{"compound": "clean GaN(10-10) with adsorbed HCl", "system": "coverage 1.01 per nm², reacted: split into Cl (on Ga) and H (on N), 1 Cl-H bond opened", "method": "rev-vdW-DF2//r2SCAN+rVV10", "remark": "not checked against measurements", "E_ads for reactive adsorption from the gas phase (negative if exothermic) [eV]": -2.88}
{"compound": "1,3-dimethylimidazol-2-ylidene adsorbed on 4H-SiC(0001), with one OH on each top Si atom", "system": "coverage 1.02 per nm², reacted: C5H9N2 (with H from the surface, unbound)", "method": "ωB97M-V//r2SCAN+rVV10", "remark": "not checked against measurements; an idealized termination; other products may be lower", "E_ads for reactive adsorption from the gas phase (negative if exothermic) [eV]": -0.89}
{"compound": "AlMe2Cl adsorbed on amorphous SiO2 with 4.1 F per nm²", "system": "coverage 0.69 per nm², reacted: split into AlCH3Cl (on O) and CH3 (on Si), 1 Al-C bond opened", "method": "r2SCAN+rVV10", "remark": "not checked against measurements; one small patch, and a learned potential made the glass; counts from the monomer, though the vapour can be largely dimers; the surface is metastable, as it has a lower form; other products may be lower", "E_ads for reactive adsorption from the gas phase (negative if exothermic) [eV]": -2.08}
{"compound": "SiBr4(ads) on a-HfO2, OH site density 6.7 /nm²", "system": "coverage 0.84 per nm², reacted: split into SiBr3 (on O) and Br (on Hf), 1 Br-Si bond opened", "method": "r2SCAN+rVV10", "remark": "not checked against measurements; one small patch, and a learned potential made the glass; other products may be lower", "E_ads for reactive adsorption from the gas phase (negative if exothermic) [eV]": -2.41}
{"compound": "EtOH adsorbed on bare β-Si3N4(0001)", "system": "coverage 0.67 per nm², reacted: split into C2H5O (on Si) and H (on N), 1 O-H bond opened", "method": "RPBE-D3//r2SCAN+rVV10", "remark": "not checked against measurements; the surface is metastable, as it has a lower form; other products may be lower", "E_ads for reactive adsorption from the gas phase (negative if exothermic) [eV]": -3.52}
{"compound": "adsorbed NF3 on hydroxylated anatase-TiO2(001), 4.7 terminal OH/nm²", "system": "coverage 0.78 per nm², reacted: split into NO (with O from the surface, unbound) and 3 × F (on Ti), 3 F-N bonds opened", "method": "rev-vdW-DF2//r2SCAN+rVV10", "remark": "not checked against measurements; the real surface's reconstruction is left out; other products may be lower", "E_ads for reactive adsorption from the gas phase (negative if exothermic) [eV]": -4.15}
{"compound": "F2 adsorbed on Si(100)-(2×1), with one Cl on each dimer atom", "system": "coverage 0.85 per nm², reacted: split into 2 × F (on Si), 1 F-F bond opened", "method": "r2SCAN+rVV10", "remark": "not checked against measurements; other products may be lower", "E_ads for reactive adsorption from the gas phase (negative if exothermic) [eV]": -6.95}
{"compound": "WF6 on Ta-ended bare θ-TaN(0001)", "system": "coverage 1.12 per nm², reacted: split into WF4 (on Ta) and 2 × F (on Ta), 2 W-F bonds opened", "method": "vdW-DF2", "remark": "the same calculation in r2SCAN+rVV10 missed its lab check; the surface is metastable, as it has a lower form; other products may be lower", "E_ads for reactive adsorption from the gas phase (negative if exothermic) [eV]": -5.69}
{"compound": "clean TiN(100) with adsorbed H2O2", "system": "coverage 0.86 per nm², reacted: split into 2 × OH (on Ti), 1 O-O bond opened", "method": "rev-vdW-DF2", "remark": "the same calculation in r2SCAN+rVV10 missed its lab check; other products may be lower", "E_ads for reactive adsorption from the gas phase (negative if exothermic) [eV]": -5.48}
{"compound": "SiH2Cl2 adsorbed on the clean Ti(0001) surface", "system": "coverage 0.84 per nm², reacted: split into SiH (on Ti), H (on Ti) and 2 × Cl (on Ti), 1 Si-H and 2 Si-Cl bonds opened", "method": "r2SCAN+rVV10", "remark": "this method missed its lab check; the slab's magnetism is unchecked; the slab's magnetism is probably much exaggerated", "E_ads for reactive adsorption from the gas phase (negative if exothermic) [eV]": -6.51}
{"compound": "Al2Cl6 adsorbed on bare Cu(111)", "system": "coverage 1.14 per nm², reacted: split into Al2Cl5 (on Cu) and Cl (on Cu), 2 Al-Cl bonds opened", "method": "rev-vdW-DF2", "remark": "the same calculation in r2SCAN+rVV10 missed its lab check; other products may be lower", "E_ads for reactive adsorption from the gas phase (negative if exothermic) [eV]": -1.56}
{"compound": "Si2Cl6 adsorbed on bare Rh(111)", "system": "coverage 1.01 per nm², reacted: split into 2 × SiCl2 (on Rh) and 2 × Cl (on Rh), 1 Si-Si and 2 Si-Cl bonds opened", "method": "vdW-DF2", "remark": "the same calculation in r2SCAN+rVV10 missed its lab check; other products may be lower", "E_ads for reactive adsorption from the gas phase (negative if exothermic) [eV]": -3.22}
{"compound": "HfCp2Cl2 adsorbed on bare Ru(0001)", "system": "coverage 0.99 per nm², reacted: split into HfC10H10Cl (on Ru) and Cl (on Ru), 1 Hf-Cl bond opened", "method": "vdW-DF2", "remark": "the same calculation in r2SCAN+rVV10 missed its lab check; other products may be lower", "E_ads for reactive adsorption from the gas phase (negative if exothermic) [eV]": -0.87}
{"compound": "Si2H6 adsorbate on a bare m-ZrO2(-111) slab", "system": "coverage 0.75 per nm², reacted: split into SiH3 (on O) and SiH3 (on Zr), 1 Si-Si bond opened", "method": "RPBE-D3//r2SCAN+rVV10", "remark": "not checked against measurements; other products may be lower", "E_ads for reactive adsorption from the gas phase (negative if exothermic) [eV]": -0.97}
{"compound": "HfCp2Me2 adsorbed on W(110), with half a layer of O in threefold hollows (2×1)", "system": "coverage 0.88 per nm², reacted: split into HfC11H13 (on O) and CH3 (on W), 1 Hf-C bond opened", "method": "vdW-DF2", "remark": "not checked against measurements; other products may be lower", "E_ads for reactive adsorption from the gas phase (negative if exothermic) [eV]": -1.34}
{"compound": "clean NiAl(110) with adsorbed CO2", "system": "coverage 1.08 per nm², reacted: split into O (on Al and Ni) and CO (on Ni), 1 C-O bond opened", "method": "rev-vdW-DF2", "remark": "the same calculation in r2SCAN+rVV10 missed its lab check; other products may be lower", "E_ads for reactive adsorption from the gas phase (negative if exothermic) [eV]": -1.34}
{"compound": "AlMe2(OiPr) adsorbed on Mo(110), with half a layer of O in threefold hollows (2×1)", "system": "coverage 0.89 per nm², reacted: split into AlC4H10O (on Mo and O) and CH3 (on Mo), 1 Al-C bond opened", "method": "vdW-DF2", "remark": "not checked against measurements; counts from the monomer, though the vapour can be largely dimers; other products may be lower", "E_ads for reactive adsorption from the gas phase (negative if exothermic) [eV]": -2.24}
{"compound": "MoCl5 adsorption on clean Ia-3 Y2O3(111)", "system": "coverage 0.52 per nm², reacted: split into MoCl4 (on O and Y) and Cl (on Y), 1 Mo-Cl bond opened", "method": "RPBE-D3//r2SCAN+rVV10", "remark": "not checked against measurements; other products may be lower", "E_ads for reactive adsorption from the gas phase (negative if exothermic) [eV]": -4.37}
{"compound": "NF3/a-InGaZnO4, clean amorphous surface", "system": "coverage 0.86 per nm², reacted: split into NO (with O from the surface, on O), F (on In and Zn) and 2 × F (on Ga), 3 F-N bonds opened", "method": "HSE06-D3//r2SCAN+rVV10", "remark": "not checked against measurements; one small patch, and a learned potential made the glass; other products may be lower", "E_ads for reactive adsorption from the gas phase (negative if exothermic) [eV]": -5.65}
{"compound": "XeF2 adsorbed on amorphous Al2O3 with 7.2 F per nm²", "system": "coverage 0.90 per nm², reacted: split into Xe (unbound) and 2 × F (on Al), 2 Xe-F bonds opened", "method": "HSE06-D3//r2SCAN+rVV10", "remark": "not checked against measurements; one small patch, and a learned potential made the glass; the surface is metastable, as it has a lower form; other products may be lower", "E_ads for reactive adsorption from the gas phase (negative if exothermic) [eV]": -3.03}
{"compound": "InMe3 adsorbed on Si0.5Ge0.5(100), with OH on each dimer's Si and H on its Ge, on alternate sides of the row", "system": "coverage 0.82 per nm², reacted: split into InC2H6 (on Ge and O) and CH3 (on Si), 1 In-C bond opened", "method": "rev-vdW-DF2//r2SCAN+rVV10", "remark": "not checked against measurements; one random arrangement of the alloy; other products may be lower", "E_ads for reactive adsorption from the gas phase (negative if exothermic) [eV]": -1.25}
{"compound": "clean MgO(100) with adsorbed B2H6", "system": "coverage 0.71 per nm², reacted: 1 of its B on 2 Mg and 1 O, rearranged, and in the adsorbate 1 B-H bond opened", "method": "ωB97M-V//r2SCAN+rVV10", "remark": "not checked against measurements; other products may be lower", "E_ads for reactive adsorption from the gas phase (negative if exothermic) [eV]": -1.22}
{"compound": "W(CO)6 adsorbed on bare Ir(111)", "system": "coverage 0.98 per nm², reacted: split into WC4O4 (on Ir) and 2 × CO (on Ir), 2 W-C bonds opened", "method": "vdW-DF2", "remark": "the same calculation in r2SCAN+rVV10 missed its lab check; other products may be lower", "E_ads for reactive adsorption from the gas phase (negative if exothermic) [eV]": -2.59}
{"compound": "SiH4 on pristine WC(0001) with an outermost W layer", "system": "coverage 1.14 per nm², reacted: split into SiH3 (on W) and H (on W), 1 Si-H bond opened", "method": "vdW-DF2", "remark": "the same calculation in r2SCAN+rVV10 missed its lab check; other products may be lower", "E_ads for reactive adsorption from the gas phase (negative if exothermic) [eV]": -2.16}
{"compound": "O adatom on H-terminated Ge(100)-(2×1) (one H per dimer atom)", "system": "coverage 0.78 per nm², reacted: OH (with H from the surface, on Ge)", "method": "RPBE-D3//r2SCAN+rVV10", "remark": "not checked against measurements; other products may be lower", "E_ads for reactive adsorption from the gas phase (negative if exothermic) [eV]": -5.23}
{"compound": "O2/CoSi2(111), clean surface, Si-Co-Si trilayer termination", "system": "coverage 0.91 per nm², reacted: split into 2 × O (on Si), 1 O-O bond opened", "method": "vdW-DF2", "remark": "not checked against measurements; other products may be lower", "E_ads for reactive adsorption from the gas phase (negative if exothermic) [eV]": -5.92}
{"compound": "clean RuAl(110) with adsorbed ClF3", "system": "coverage 1.00 per nm², reacted: split into Cl (on Al and Ru), F (on Al and Ru) and 2 × F (on Al), 3 Cl-F bonds opened", "method": "r2SCAN+rVV10", "remark": "this method missed its lab check", "E_ads for reactive adsorption from the gas phase (negative if exothermic) [eV]": -11.61}
{"compound": "SiMe3Cl adsorbed on hydroxylated bixbyite In2O3(111), with 3.4 bridging OH per nm²", "system": "coverage 0.56 per nm², reacted: split into SiC3H9 (on O) and Cl (on In), 1 Si-Cl bond opened", "method": "rev-vdW-DF2//r2SCAN+rVV10", "remark": "not checked against measurements; other products may be lower", "E_ads for reactive adsorption from the gas phase (negative if exothermic) [eV]": -1.55}
{"compound": "MoF6 adsorbed on bare rutile SnO2(110)", "system": "coverage 0.78 per nm², reacted: split into MoF5 (on O and Sn) and F (on Sn), 1 Mo-F bond opened", "method": "rev-vdW-DF2//r2SCAN+rVV10", "remark": "not checked against measurements; depends on the slab's thickness; other products may be lower", "E_ads for reactive adsorption from the gas phase (negative if exothermic) [eV]": -1.85}
{"compound": "atomic N adsorbed on diamond(100)-(2×1), with one H on each dimer atom", "system": "coverage 0.99 per nm², reacted: NH (with H from the surface, on C)", "method": "r2SCAN+rVV10", "remark": "not checked against measurements; other products may be lower", "E_ads for reactive adsorption from the gas phase (negative if exothermic) [eV]": -3.02}
{"compound": "SiCl2 adsorbed on a bare TiSi2 (C54) (001) slab", "system": "coverage 0.64 per nm², reacted: split into Si (on Si and Ti) and 2 × Cl (on Ti), 2 Si-Cl bonds opened", "method": "rev-vdW-DF2", "remark": "not checked against measurements; the thin slab distorts; the surface is metastable, as it has a lower form; other products may be lower", "E_ads for reactive adsorption from the gas phase (negative if exothermic) [eV]": -4.35}
{"compound": "SiMe3(NMe2) adsorbed on bare AlN(10-10)", "system": "coverage 1.08 per nm², reacted: split into SiC4H12N (on Al and N) and CH3 (on Al), 1 Si-C bond opened", "method": "r2SCAN+rVV10", "remark": "not checked against measurements; other products may be lower", "E_ads for reactive adsorption from the gas phase (negative if exothermic) [eV]": -3.76}